Simulation summary

When Lu$_{2}$CI [No. 141] is calculated with r²SCAN, the ΔH$_{f}$ is -0.3 eV/atom. We ran r²SCAN on Co$_{2}$Ba$_{3}$Si$_{2}$F$_{4}$ [No. 139] and found that its density is 5.08 g cm⁻³, its ΔE vs. competing phases is 63 meV per atom, its cohesive energy E$_{c}$ is 5.00 eV/atom and its total density of states (TDOS) at E$_{F}$ is 0.21 per eV per atom. When AuCsSb [No. 63] is calculated with HSEsol, the theoretical min. direct gap is 1.64 eV and the density is 6.60 g cm⁻³. When Bi$_{2}$MnBa$_{2}$ [No. 72] is calculated with r2SCAN+rVV10, the net spin moment is 0.0 μB/atom. We ran r²SCAN on InPt$_{2}$Eu$_{2}$ [No. 15] and found that its bulk modulus is 77 GPa. We ran GGA-PBE on Ni$_{2}$ScSi$_{3}$ [No. 139] and found that its net spin moment is 0.0 μB/atom. When BaHgGeS4 [Ama2] is calculated with GGA-PBE, the net spin moment is 0.0 μB/atom. We ran r2SCAN+U+rVV10 on MnK$_{2}$Cl$_{4}$ [No. 64] and found that its V/N is 27 Å³ per atom.